First-principles data

r2SCAN + dilute-defect thermodynamics gives ZrSi (Cmcm) (0.2 at.% excess Si) (remark: this method missed its lab check on diffusion in compounds; a lower path may exist) an Ea^eff (Zr_i, b axis, 300 °C), formation + migration of 11.40 eV. transition-state theory on rev-vdW-DF2//r2SCAN+rVV10 predicts that MoO2Br2 adsorbed on a full inhibitor layer of aniline (bound by aniline → C6H6N* + ½ H2; 4.5 per nm²), less one molecule per cell, on bare TiN(100) surface (1.78 nm² supercell) (remark: not checked against measurements; with estimated vibrations) has an Arrhenius desorption activation energy of the intact molecule at 400 °C of 3.32 eV, a log10 of the molecular desorption rate constant in s⁻¹ at 250 °C of -12.9, a log10 of the molecular desorption rate constant in s⁻¹ at 400 °C of -5.8 and a log10 of the molecular desorption rate constant in s⁻¹ at 550 °C of -1.2. r²SCAN gives the Vac(Al)-Be(Al) complex in AlN (total magnetic moment 0 μB for q = -2 and 1 μB for q = -3) (remark: the spin is unsure; may be a broken-symmetry spin state; the pair isn't bound at some charges; the carrier moves to other atoms on the way, and a lower barrier may exist; such barriers missed their lab check, and real ones can be far lower) a Marcus barrier height for hole trapping at the defect with charge -3 of 1.35 eV. RPBE//rev-vdW-DF2 gives the reaction Ru(tmm)(CO)3(g) + 7 N2O(g) → Ru(s) + 3 CO2(g) + 4 CO(g) + 3 H2(g) + 7 N2(g) (tmm: trimethylenemethane) (remark: this method missed its lab check, putting depositions too far uphill) a ZPE-uncorrected reaction energy (electronic energies only) of -13.16 eV, a Gibbs free energy change at 200 °C for gaseous reactants and products each at 1 bar of -20.28 eV, a Gibbs free energy change at 300 °C for gaseous reactants and products each at 1 bar of -21.54 eV and a Gibbs free energy change at 400 °C for gaseous reactants and products each at 1 bar of -22.82 eV. r²SCAN gives W_Ru in a-Ru70Ta30 (averaged over the different sites) (remark: this method missed its lab check; a learned potential made the glass; some hops don't start from their lowest state; sites were chosen for an easy hop of the host's atom) a vacancy-mechanism activation energy referenced to Ru self-diffusion, ΔEm − Eb with Eb positive for attraction of -0.27 eV. RPBE//r2SCAN+rVV10 gives the reaction SiH2Cl2(g) → SiHCl2* + H* (dissociative adsorption) at two bonded surface atoms (bare Ge and bare Ge) on H-covered Ge(110) surface, apart from the reacting sites (1.36 nm² surface cell) (remark: not checked against measurements) an adsorption energy of the reactant before it reacts (negative values mean binding) of 0.25 eV and an energy change on going from the separated reactants to the product of -0.66 eV. optB88-vdW//rev-vdW-DF2 predicts that CO adsorbed on Si-terminated tetragonal WSi2(112) (remark: the same calculation in rev-vdW-DF2 missed its lab check on binding energies) has a free energy of adsorption with harmonic vibrational contributions at 200 °C and 10 Pa of 0.35 eV, a free energy of adsorption with harmonic vibrational contributions at 300 °C and 10 Pa of 0.59 eV and a free energy of adsorption with harmonic vibrational contributions at 400 °C and 10 Pa of 0.82 eV. r2SCAN on r2SCAN+rVV10 geometries gives a free-standing (001) film of 6 cation layers cut from tetragonal (P42/nmc) Hf0.5Zr0.5O2 (indexed on a 3.6 × 3.6 × 5.2 Å cell, Hf and Zr in alternate planes, with 3 H2O taken up on each face per 26 Å² cell) (remark: the same calculation in r2SCAN+rVV10 missed its lab check; the film left that phase as it relaxed, and what it became depends on the search) an energy of adsorption on the initially bare film, per H2O (negative when energetically favoured) of -1.108 eV. LDA predicts that an AbbA BcA-stacked parallel SnSe2-on-GaSe heterobilayer (stacking listed bottom to top, anions in uppercase, layers strained to a common in-plane lattice constant) (remark: not checked against measurements) has a distance from the top atomic plane of the lower layer to the bottom atomic plane of the upper layer of 3.004 angstrom, a change in electrostatic potential from the bottom vacuum to the top vacuum of -108.7 mV, a wavenumber of the rigid-layer shear mode of 15.0 cm^-1 and an interlayer breathing mode frequency in the rigid-layer approximation of 27.6 cm^-1. HSE06 gives O-doped wurtzite Al0.75Sc0.25N with O on 6.25% of anion sites and charge-compensating vacancies on 2.08% of cation sites (zero stress, one Al35Sc12N45O3 special quasirandom structure (SQS), single-domain) (remark: the same calculation in r2SCAN+rVV10 missed its lab check) a piezoelectric modulus d33 of 12.7 pm/V, a piezoelectric modulus d31 of -4.7 pm/V, a piezoelectric modulus d15 of -2.5 pm/V and a clamped-film piezoelectric coefficient d33,f along c of 8.17 pm/V. HSE06-D3(BJ)//r2SCAN+rVV10 predicts that the etch step (*O)3SiF + HF(g) + H2O(g) → (*O)2SiF2 + *OH + H2O(g) (HF breaking the Si-O back bond, with H2O as the proton's relay) on amorphous SiO2 with a surface OH concentration of 4.1 × 10¹⁴ cm⁻² (four-coordinate silicon site, initial bond distances 1.58 Å to fluorine and 1.60, 1.61 and 1.63 Å to oxygen, 1.45 nm² cell) (remark: not checked against measurements; one patch of a glass that a learned potential made; one site of one small amorphous model; the reference surface relaxed to a lower form; the surface is metastable, as it has a lower form) has a co-adsorption energy of both molecules before reaction (negative if bound) of -1.13 eV, an E_rxn, isolated reactants to isolated products of -1.30 eV, an energy change from the separated reactants to the products as adsorbed, desorption not included of -1.97 eV and an E_des of the gaseous product of 0.67 eV. ωB97M-V/SMD//B3LYP-D4 gives the reaction HF + GeHF(GeH3)2 → GeF2(GeH3)2 + H2 in aqueous solution (1 M in pure H2O, no dissociation, no explicit solvent waters) (remark: checked against only a few measurements; the continuum hydrates HF too weakly) a ΔG of reaction (25 °C) of -46.9 kJ mol⁻¹ and a ΔE_rxn (electronic) of -43.3 kJ mol⁻¹.